Computed values

PBEsol predicts that Ta₃Ru₄Ti (space group I4/mmm) has an energy of formation of -0.4 eV/atom.
PBEsol gives KTlPb2Br6 (space group R3) an energy of formation of -1.2 eV/atom.
WC gives PdCu₄Ag (space group F-43m) (remark: doubtful: it includes the strain energy of another functional's geometry) an energy of formation of 0.0 eV/atom.
OFR2 gives Ru₂IrCo₃Ni₂ (space group Pmmm) (remark: doubtful: it includes the strain energy of another functional's geometry) an energy of formation of 0.1 eV/atom.
PBEsol gives Mg₃Cd₂ZnSe₆ (space group P3m1) an energy of formation of -0.9 eV/atom.
r2SCAN+rVV10 predicts that LaNiO₆Cl (space group P312) (remark: not the ground state) has an energy of formation of -1.0 eV/atom.
r2SCAN+rVV10 predicts that TeAsBr (space group P3m1) has an energy of formation of -0.4 eV/atom.
HSE06 predicts that PdSnF₆ (space group R-3m) has an energy of formation of -1.7 eV/atom.